Simulation summary

r²SCAN run on orthorhombic Ti4GaN2 (Cmcm, No. 63), chlorine interstitial finished: M_tot(host cell + one Cl atom) − M_tot(host cell) = 0.00 μB
HSE06 run on tetragonal GaCrTeO6 (P4_2nm, No. 102) finished: theoretical energy band gap = 3.49 eV
r²SCAN run on tetragonal Rb2SeCl4 (1 1 2) (I4/mmm, No. 139) finished: surface energy per unit area = 0.13 J/m2
HSE06 run on rhombohedral CrNbI6 (R3, No. 146) finished: theoretical smallest valence-to-conduction band separation at the same k-point = 1.05 eV, theoretical band gap with SOC = 0.92 eV
r²SCAN run on orthorhombic La2Cu3In5 (Ibam, No. 72) finished: elongation of the equilibrium crystal habit = 1.06, flatness of the Wulff construction = 1.009, proportion of the equilibrium particle surface occupied by the dominant facet type = 18 %, Wulff-shape surface energy Σγ_hkl A_hkl/ΣA_hkl = 1.00 J/m2, formation energy of a 5-nanometer particle = -0.258 eV atom⁻¹, particle sphericity from the Wulff construction = 0.97
the study of adsorption in HSE06+D4 (starting from r2SCAN's structures) run on cubic Gd2Hf2O7 (1 1 0) (Fd-3m, No. 227) finished: HSE06-D4 adsorption energy of H2O = -1.04 eV
r²SCAN run on orthorhombic ZrNiIr (Imma, No. 74), neutral vacant nickel site finished: ΔM_tot per vacancy = 0.00 μB
r²SCAN run on NbV4Ni4P4 (I4/m) finished: ρ_calc = 6.94 g/cm3, signed distance to the hull of all other phases (positive above) = 48 meV per atom, energy of cohesion = 5.19 eV atom⁻¹, density of states at the Fermi level = 0.53 per eV per atom